{"compound": "Al(N(CH₃)₂)2Br on Al-terminated γ-TiAl(110)", "method": "detailed balance with unit sticking on RPBE//rev-vdW-DF2", "remark": "the same calculation in rev-vdW-DF2 missed its lab check on binding energies", "log10 of the desorption rate constant in s⁻¹ (200 °C)": 5.8, "log10 of the desorption rate constant in s⁻¹ (300 °C)": 8.3, "log10 of the desorption rate constant in s⁻¹ (400 °C)": 9.9}
{"compound": "CH₂NH* on tetragonal MoSi₂(110) (Mo/Si termination)", "method": "detailed balance with unit sticking on RPBE//rev-vdW-DF2", "remark": "the same calculation in rev-vdW-DF2 missed its lab check on binding energies", "log10 of the desorption rate constant in s⁻¹ (200 °C)": 5.5, "log10 of the desorption rate constant in s⁻¹ (300 °C)": 7.7, "log10 of the desorption rate constant in s⁻¹ (400 °C)": 9.2}
{"compound": "O2 adsorbed on Si-terminated NiSi2(111)", "method": "detailed balance with unit sticking on RPBE//rev-vdW-DF2", "remark": "the same calculation in rev-vdW-DF2 missed its lab check on binding energies; some starts fell apart, so it may be short-lived", "log10 of the desorption rate constant in s⁻¹ (200 °C)": 1.4, "log10 of the desorption rate constant in s⁻¹ (300 °C)": 3.8, "log10 of the desorption rate constant in s⁻¹ (400 °C)": 5.4}
{"compound": "MoCl4 adsorbed on Mo(110)", "method": "detailed balance with unit sticking on r²SCAN+rVV10//rev-vdW-DF2", "remark": "the same calculation in rev-vdW-DF2 missed its lab check on binding energies; some starts fell apart, so it may be short-lived", "log10 of the desorption rate constant in s⁻¹ (200 °C)": -43.9, "log10 of the desorption rate constant in s⁻¹ (300 °C)": -33.1, "log10 of the desorption rate constant in s⁻¹ (400 °C)": -25.5}
{"compound": "CH2CHCHCH2 adsorbed on Ru(0001)", "method": "detailed balance with unit sticking on RPBE//rev-vdW-DF2", "remark": "the same calculation in rev-vdW-DF2 missed its lab check on binding energies", "log10 of the desorption rate constant in s⁻¹ (200 °C)": 7.2, "log10 of the desorption rate constant in s⁻¹ (300 °C)": 9.1, "log10 of the desorption rate constant in s⁻¹ (400 °C)": 10.4}
{"compound": "SiF₃N(CH₃)₂* on Si-terminated HfSi(210) (cell axes b < c < a)", "method": "detailed balance with unit sticking on rev-vdW-DF2", "remark": "this method missed its lab check on binding energies", "log10 of the desorption rate constant in s⁻¹ (200 °C)": 9.1, "log10 of the desorption rate constant in s⁻¹ (300 °C)": 10.6, "log10 of the desorption rate constant in s⁻¹ (400 °C)": 11.6}
{"compound": "adsorbed BCl₃ on Rh(211)", "method": "detailed balance with unit sticking on rev-vdW-DF2", "remark": "this method missed its lab check on binding energies", "log10 of the desorption rate constant in s⁻¹ (200 °C)": -2.2, "log10 of the desorption rate constant in s⁻¹ (300 °C)": 1.0, "log10 of the desorption rate constant in s⁻¹ (400 °C)": 3.2}
{"compound": "SiCl₃I adsorbed on C54-TiSi₂(111) with Si termination", "method": "detailed balance with unit sticking on rev-vdW-DF2", "remark": "this method missed its lab check on binding energies", "log10 of the desorption rate constant in s⁻¹ (200 °C)": 12.4, "log10 of the desorption rate constant in s⁻¹ (300 °C)": 13.1, "log10 of the desorption rate constant in s⁻¹ (400 °C)": 13.5}